Computed values

Task: estimate the r²SCAN+rVV10 result for Cs$_2$AgBiI$_6$ [I4/m, #87].
Answer: ΔH$_f$ -1.00 eV per atom

Task: estimate the r²SCAN+rVV10 result for TiOCl$_2$ [Imm2, #44].
Answer: ΔH$_f$ -2.36 eV per atom

Q: What does r²SCAN+rVV10 give for Hg$_3$TaOF$_5$ [P1, #1]?
A: The ΔH$_f$ is -2.27 eV per atom.

Task: estimate the r²SCAN result for HgSCN [Pnnm].
Answer: ΔH$_f$ 0.26 eV per atom